DFT-LDA predicts that a neutral Ti vacancy in ScTiPd2Sn2 [P-4m2] has a vacancy-induced Δμ_tot of 0.00 μ_B.
r2SCAN+U gives a neutral O vacancy in K2MgNiSi2O7 [P312] a vacancy-induced Δμ_tot of 0.00 μ_B.
r2SCAN+rVV10 predicts that a neutral Te vacancy in KSr7Bi3Te3 [R3] has a vacancy-induced Δμ_tot of 0.00 μ_B.
DFT (r2SCAN) predicts that a neutral Co vacancy in Ta2CoIr3 [I41md] has a vacancy-induced Δμ_tot of 1.24 μ_B.
DFT (r2SCAN) predicts that a neutral S vacancy in Rb12BaY13SbS25 [R3] has a vacancy-induced Δμ_tot of 0.00 μ_B.
DFT (r2SCAN) predicts that a neutral vacancy on the N sublattice in Nb₇VN₁₂ [Pm] has a vacancy-induced Δμ_tot of 0.03 μ_B.
r2SCAN+U gives a neutral vacancy on the O sublattice in Li₂HfWO₆ [R3] a vacancy-induced Δμ_tot of 2 μ_B.
DFT (r2SCAN) gives a neutral vacancy on the O sublattice in Ta₂Te₂O₁₁ [C2/c] a vacancy-induced Δμ_tot of 0.00 μ_B.
hybrid DFT (HSE06) predicts that a neutral O vacancy in Ti5O(AsO4)6 [R-3] has a vacancy-induced Δμ_tot of 0.00 μ_B.
r2SCAN+rVV10 gives a neutral vacancy on the Er sublattice in Er₅Rh₂Te₂ [Cmce] (remark: 4f moments left out) a vacancy-induced Δμ_tot of -2.3 μ_B.
DFT (r2SCAN) gives a neutral vacancy on the O sublattice in ordered BaHf₀.₅Zr₀.₅O₃ [Fm-3m] a vacancy-induced Δμ_tot of 0.00 μ_B.
DFT (r2SCAN) gives a neutral vacancy on the N sublattice in AlNbN₂ [P6₃/mmc] a vacancy-induced Δμ_tot of 1 μ_B.
hybrid DFT (HSE06) predicts that a neutral vacancy on the O sublattice in Mg₂Nb₂O₇ [C2/m] has a vacancy-induced Δμ_tot of 0.00 μ_B.
r2SCAN+rVV10 predicts that a neutral vacancy on the O sublattice in Ba₂BiMgO₆ [Fm-3m] has a vacancy-induced Δμ_tot of -2.1 μ_B.
r2SCAN+U gives a neutral O vacancy in Ca3Fe2Si3O12 [Ia-3d] a vacancy-induced Δμ_tot of 2 μ_B.
DFT (r2SCAN) gives a neutral vacancy on the Zr sublattice in Hf₄Zr₁₆O₃₇S [P1] a vacancy-induced Δμ_tot of 0.00 μ_B.